Calculated properties

Nb2NiPtGe2 (Pmc21) (1 + 1 superlattice) was studied in MS-PBEl, where its density of states within about 0.4 eV of the Fermi level equals 0.592 states/eV per atom.